When Rb₃AuGe₄ (Pmmn) (temperature: 300) is calculated with r²SCAN, the lattice thermal conductivity along c at 300 K by the Boltzmann equation in r2SCAN is 0.80 W/(m K).

We ran r²SCAN on olivine Mg₂SiO₄ (temperature: 300) and found that its lattice thermal conductivity along c at 300 K by the Boltzmann equation in r2SCAN is 13.97 W/(m K). Experiment gives Mg2SiO4 (Pnma) a thermal conductivity of 3.3 W/(m K) (forsterite, ceramic).

When half-Heusler HfNiSn (F-43m) (temperature: 300) is calculated with r²SCAN, the lattice thermal conductivity along c at 300 K by the Boltzmann equation in r2SCAN is 19.07 W/(m K). Measurements on it find a thermal conductivity of 7 W/(m K) (MgAgAs type, 298 K, approximate value).

When Na₂Pb₃S₄ (C2/m) (temperature: 300) is calculated with r2SCAN+rVV10, the lattice thermal conductivity along c at 300 K by the Boltzmann equation in r2SCAN is 1.07 W/(m K).